tavorite LiFe(SO4)F (P-1): calculated and measured properties

### Density
| source | value | notes |
|---|---|---|
| r2SCAN+U | 3.23 g/cm³ | calculated |
| lab | 3.23 g/cm³ | triclinic |

### Néel temperature
| source | value | notes |
|---|---|---|
| r2SCAN+U | 15 K | calculated |
| lab | 25 K | tavorite |